DFT results

* (111)-oriented L12 Ni3Mn surface (Pm-3m, no. 221), film thickness 8.1 Å: DFT-PBEsol surface formation energy 2.41 J m⁻²